DFT results

W (110), bare, reaction Hf(MeCp)2Me2 → C14H19Hf* + H* (by C-H scission; Hf(MeCp)2Me2 = dimethylbis(methylcyclopentadienyl)hafnium) at a full inhibitor layer of aniline (bound by aniline → C6H6N* + ½ H2; 2.0 per nm²), supercell area of 1.48 nm² by optB88-vdW//r2SCAN+rVV10 (remark: not checked against measurements) -> energy change of reaction from isolated reactants to adsorbed products -1.19 eV
H-terminated Si(100)-(2×1) (one H per dimer atom), etch step (*O)(*Si)(*SiH)SiF + HF(g) + H2O(g) → (*O)(*SiH)SiF2 + *SiH + H2O(g) (HF breaking the Si-Si back bond, with H2O as the proton's relay; O inserted in one of its back bonds), in-plane cell area of 1.18 nm² by HSE06-D3(BJ)//r2SCAN+rVV10 with a ωB97M-V cluster correction (remark: r2SCAN+rVV10 missed its lab check on barriers; a higher saddle may lie on the way; the saddle covers only a later part of the step; the saddle covers only part of the step) -> Ea,rev (from adsorbed products) 2.10 eV
Ge-H oxidation in Ge(SiH₃)₂(OH)-H (SiGe model cluster) by CH3COOOH(aq), etchant conc. 1 M, single-step oxidation, 3 added explicit H₂O by LC-ωPBE-D3(BJ)/SMD//B3LYP-D4 (remark: this method missed its lab check; B3LYP-D4 and ωB97M-V disagree, so the saddle may be misplaced; ωB97M-V's barriers for Ge and SiGe are far above those from measured etch rates) -> activation free energy at 25 °C (largest rise from the reactants or any earlier minimum) 147.4 kJ mol⁻¹, lg(k/s⁻¹) per bond from Eyring theory at 25 °C and c(etchant) = 1 mol/L -13.0
monoclinic HfO₂(1̄11) hydroxylated to 2.3 bridged and 2.3 terminal OH groups/nm², O atom (bonded to C and Si; accepting an H bond from O) of intact adsorbed (3-aminopropyl)triethoxysilane, at a coverage of 0.76/nm² by PBEsol ΔSCF on r2SCAN+rVV10 geometries (remark: not checked against measurements; partly dissociated, with a bond stretched by over 18%; a bond of the surface opens) -> core-level O 1s binding-energy shift (relative to O bonded to C and Si in gaseous APTES) -0.37 eV
the reaction CH3OH* → CH3* + OH* on Si-terminated TaSi2(10-12) by optB88-vdW//rev-vdW-DF2 (remark: not checked against measurements) -> energy change of the surface reaction, each species adsorbed on its own -1.65 eV
two-atom system of uncharged S and Hg in free space, lowest-energy state found, classical scattering from the repulsive branch, as a function of c.m. collision energy by scalar-relativistic CCSD(T) (remark: not checked against measurements; less sure, as one determinant describes the pair poorly) -> momentum-transport cross section for collisions at 1000 eV 1.45 Å²
C2* → 2 C* on the Co(0001) surface by optB88-vdW//rev-vdW-DF2 (remark: not checked against measurements) -> energy change of the surface reaction, each species adsorbed on its own 0.31 eV
elementary step Si₃H₈* → SiH₃SiH₂* + SiH₃* on CoSi(100) with mixed Co/Si termination by RPBE//rev-vdW-DF2 (remark: it probably has a faster way to split) -> ETS − E(gas-phase reactant) -1.66 eV
interstitial F at the coincidence interface of Si-terminated CoSi2(111) with two sheets of graphene, one solute in every 1.10 nm², 3:7 surface cells coincident, 10.9° twist, graphene lattice strained by 0.1% and 0.1% by rev-vdW-DF2 (remark: the same calculation in r2SCAN missed its lab check; an idealized interface, with no sites tried inside the graphene) -> Rice-Wang change in work of separation per solute atom, solute on the CoSi₂ fracture surface (negative if embrittling) -0.60 eV
H₃PO₄-assisted Si-Ge hydrolysis step in aqueous etching of SiGe (modeled by the SiH₂(GeH₃)-GeH₃ cluster), 3 additional explicit water molecules, 1 M etchant, direct pathway without an adduct, not the lowest path found by LC-ωPBE-D3(BJ)/SMD//B3LYP-D4 (remark: this method missed its lab check; ωB97M-V's barriers for Ge and SiGe are far above those from measured etch rates) -> activation free energy at 25 °C (largest rise from the reactants or any earlier minimum) 149.9 kJ mol⁻¹
gas-phase reaction SnMe3(SH) → SnMe3 + SH by r2SCAN-D4//PBE0-D3(BJ) (remark: not checked against measurements) -> bond strength as the dissociation enthalpy at T = 298 K 314.1 kJ mol⁻¹
ferroelectric LiTaO3 (R3c), Ru on Li's site, in the growth that favours it most, with chemical potentials relative to the elements of 0 eV for Ru and -2.96 eV for Li by r2SCAN with HSE06 band edges (remark: not checked against measurements) -> charge-state +3 formation energy (EF at the VB maximum) -7.59 eV, charge-state +2 formation energy (EF at the VB maximum) -5.01 eV, charge-state +1 formation energy (EF at the VB maximum) -2.02 eV, charge-state -1 formation energy (EF at the VB maximum) 7.33 eV, formation energy with the Fermi level at midgap 0.43 eV
gaseous BiCl, name: bismuth monochloride by r2SCAN-D4//ωB97X-D3(BJ) (remark: not checked against measurements) -> vertical ionisation energy (VIE) 8.27 eV, adiabatic ionization potential 8.27 eV, vertical EA 1.39 eV, adiabatic electron affinity 1.59 eV, VDE (anion) 1.60 eV
amorphous TiO2 with 4.1 OH per nm², reaction Hf(MeCp)2Me2 → Hf(MeCp)2Me* + Me* (Hf(MeCp)2Me2 = dimethylbis(methylcyclopentadienyl)hafnium), 1.46 nm² cell, gas at 10 Pa by transition-state theory on optB88-vdW//r2SCAN+rVV10 (remark: r2SCAN+rVV10 missed its lab check on sticking probabilities; a lower path may exist; one patch of a glass that a learned potential made; the path runs on past a lower product; the product can fall back, so it assumes a further step that takes 1 s; the saddle may be that of another motion; with estimated vibrations) -> log10(net TOF / s⁻¹) at 150 °C, without competing reactions -3.0, log10(net TOF / s⁻¹) at 250 °C, without competing reactions -4.1, log10(net TOF / s⁻¹) at 350 °C, without competing reactions -5.9, log10(net TOF / s⁻¹) at 450 °C, without competing reactions -7.3
hydrogenated amorphous silicon carbide (SiC:H) with 42% H (modelled as Si40C44H60), reaction Si-C + H2O → Si-OH + H-C of one molecule with one Si-C bond, at one 1.9 Å bond picked for a low transition state, with the attacked Si bonded to 4 C, and the leaving C to 4 Si at angles of 86°, 121° and 122° to the bond, before the molecule comes by r2SCAN+rVV10 (remark: the glass is a bond-switching model) -> attacked-Si Bader charge 2.72 e, AIM charge on the departing carbon atom -2.68 e
gas-phase reaction AlH(CH3)2 → Al(CH3) + CH4 by CCSD(T)//PBE0-D3(BJ) (remark: the same calculation in ωB97M-V missed its lab check on main-group barriers) -> single-step activation enthalpy at 298 K 305.9 kJ mol⁻¹
amorphous In-Ga-Zn oxide (In:Ga:Zn = 4:1:1), O atom (of those within 4 Å) whose 1s level changes most at an O vacancy holding one H (charge -1; with two electrons trapped on metals) by HSE06 on r2SCAN geometries (remark: such values missed their lab check; a learned potential made the glass; most sites may ionize in a larger cell; some sites aren't minima in HSE06; some sites include a lasting rearrangement of the glass; most sites are probably less stable than at charge +1) -> mean abs(C_Q) of ¹⁷O over 10 sites 3.69 MHz, smallest absolute ¹⁷O quadrupole coupling constant C_Q among 10 sites 1.04 MHz, max abs(C_Q) of ¹⁷O over 10 sites 6.16 MHz, 1σ scatter of absolute ¹⁷O C_Q values over 10 sites 1.60 MHz
β-Ga₂O₃ (C2/m), N interstitial, charge +1, spin 1, about Cs symmetry, nucleus: Ga with 4 O at 1.83 to 1.86 Å, 3.08 Å from the atom with the most spin by PBEsol on HSE06 geometries (remark: the isotropic part lacks core polarization) -> isotropic hf interaction constant a of ⁶⁹Ga -4.53 MHz, anisotropic part (A∥ − a_iso)/2 of the ⁶⁹Ga hyperfine interaction 0.34 MHz
gas-phase reaction MoO2Br2 + Si(OSiH3)3 → MoO2Br + SiBr(OSiH3)3, second reactant: a molecular model of an E′ centre, which is a threefold Si with an unpaired electron; surface modeled: silica by ωB97X-D3(BJ) -> length of the first reactant's molybdenum–bromine bond undergoing reaction 2.38 Å, BO_Mayer(Mo–Br) of the reacting bond in reactant 1 1.03, Hirshfeld atomic charge on molybdenum in reactant 1 0.83 e
reaction Rh(acac)(cod)(g) + 67/2 H2O2(g) → Rh(s) + 13 CO2(g) + 43 H2O(g), acac: acetylacetonate, cod: 1,5-cyclooctadiene by ωB97M(2) with measured sublimation enthalpies (remark: the same calculation in ωB97M-V missed its lab check) -> reaction enthalpy at 298 K -110.80 eV
bare amorphous InGaZnO4, surface Ga atom (bonded to 3 O, and to N of the adsorbate; 1.8 Å below the adsorbate-free surface's top heavy atom; one of 2 alike) beside the adsorbed product of the step Ta(NMe2)5 → Ta(NMe2)4* + NMe2*, coverage 0.86 per nm² by r2SCAN ΔSCF on r2SCAN+rVV10 geometries (remark: its lab check passed, but had no case like this; one small patch, and a learned potential made the glass; the product may have lower forms) -> Ga 2p3/2 relative binding energy (substrate line set to zero) -0.19 eV, Ga 2p3/2 BE shift from the substrate line (initial-state part only) -0.16 eV, core-hole screening contribution to the Ga 2p3/2 BE shift relative to the substrate signal -0.03 eV
Pd interstitial inside the layer of free-standing monolayer 2H-WSe₂ by rev-vdW-DF2 (remark: the same atoms are lower as another defect; such values missed their lab check) -> double donor level (2+/+) above Ev -0.44 eV, double donor level (2+/+) below Ec 2.04 eV, ε(+2/+1) vs. vacuum -5.76 eV, donor level (+/0) above Ev 0.23 eV, donor level (+/0) below Ec 1.37 eV, ε(+1/0) vs. vacuum -5.08 eV
beta-Si₃N₄, Pd interstitial, minimum-energy geometry along the jump path by DFT (PBEsol) (remark: not checked against measurements) -> relaxation volume in charge state 0 2.6 Å^3
clean (1̄11)-oriented slab of monoclinic ZrO₂, ligand transfer O* + SO2Cl2 → O-SO2Cl* + Cl*, which hands Cl to a top Zr atom (originally bonded to 6 O), cell area 1.33 nm² by HSE06-D3(BJ)//r2SCAN+rVV10 (remark: not checked against measurements) -> reactant adsorption energy before reaction (negative means binding) -1.00 eV, energy change from the separated reactants to the product -3.63 eV
W on Ru's site in amorphous Ru50Zr50, mean over sites by PBEsol on r2SCAN geometries (remark: not checked against measurements; a learned potential made the glass; some hops differ from the host atom's; sites were chosen for an easy hop of the host's atom) -> defect-pair binding energy with a neighbouring V_Ru (positive: attractive, negative: repulsive) -0.39 eV
La₃Pd₄Zn₄ (Immm), r2SCAN-optimized geometry with lattice parameters a < b < c by r2SCAN + Boltzmann transport with a constant mean free path (remark: this method missed its lab check; the bands' parts of the mean Hall coefficient nearly cancel, so unequal scattering could change even its sign) -> 295 K ordinary Hall coeff. (low field, B along a, − for electrons, + for holes) -2.99 ×10⁻¹⁰ m³/C, ordinary RH (B ∥ b, B → 0, 295 K) 0.017 ×10⁻¹⁰ m³/C, initial slope dρ_H/dB of the ordinary Hall resistivity at 295 K for B ∥ c (negative if electron-like) -1.54 ×10⁻¹⁰ m³/C, ordinary RH at 295 K (low-field limit, directional average, negative if electron-like) -1.51 ×10⁻¹⁰ m³/C
first transition state in the aqueous cleavage of the Si-Si bond of Si(OH)-Si at a corner of a ten-atom cage cut from silicon and capped with H, as on a (111) face (a cluster model of silicon) by OH⁻, 3 further explicit waters, etchant at 1 mol/L, direct path with no adduct; at this point: Si-O forms, Si-Si breaks and H transfer by ωB97M-V/SMD//B3LYP-D4 -> Wiberg bond index of the Si–Si bond to the leaving group 0.85, q_IAO(central Si) 0.64 e, charge of the departing Si atom in the intrinsic atomic orbital basis 0.10 e, Wiberg bond order of the Si–O bond being formed 0.12
amorphous SiO2 with 4.1 OH per nm², reaction [C4H9O3P]H* + Ru(EtCp)(dmpd) → [C4H9O3P]Ru(EtCp)* + Hdmpd (Ru(EtCp)(dmpd) = (2,4-dimethylpentadienyl)(ethylcyclopentadienyl)ruthenium) at a full inhibitor layer of butylphosphonic acid (bound by BuPO3H2 + OH* → PC4H10O3* + H2O; 3.4 per nm²), less one molecule per cell,, 1.45 nm² cell by ωB97M-V//r2SCAN+rVV10 (remark: not checked against measurements; from a constrained structure, not a true saddle; one patch of a glass that a learned potential made; the slab has a lower form) -> transition-state energy relative to the separated reactants 0.07 eV, surface reaction barrier starting from the adsorbed state 1.14 eV
V_O in a-In-Ga-O (In:Ga = 1:1) by DD-PBE0 (remark: a learned potential made the glass; not checked against measurements) -> standard deviation over samples of the long-range migration barrier from the deepest site, charge +2 0.30 eV
amorphous Al₂O₃ with 7.2 OH/nm², reaction [C4H10O3P]* + Mo(cht)(CO)3 → [C4H10O3P]Mo(cht)(CO)2* + CO (Mo(cht)(CO)3 = tricarbonyl(cycloheptatriene)molybdenum) at a full inhibitor layer of butylphosphonic acid (bound by BuPO3H2 + OH* → PC4H10O3* + H2O; 5.4 per nm²), less one molecule per cell,, supercell area of 1.11 nm² by r2SCAN+rVV10 (remark: not checked against measurements; one patch of a glass that a learned potential made; the reference layer relaxed to a lower form; the separated products may be too high; the slab has a lower form) -> net reaction energy with reactants and products at infinite separation 1.87 eV
a 5-atom Sb cluster on Ru(0001), lowest form found, unreacted with the surface by r2SCAN+rVV10 (remark: this method missed its lab check; a larger cell may hold a lower, longer shape) -> single-atom removal energy, referenced to an isolated adatom on the surface -0.07 eV
gas-phase dissociative ionization e⁻ + InMe2(NSi2H6) → InMe(NSi2H6) + CH3⁺ + 2 e⁻ by CCSD(T)//ωB97X-D3(BJ) (remark: not checked against measurements) -> reaction threshold energy from thermochemistry at 0 K 12.51 eV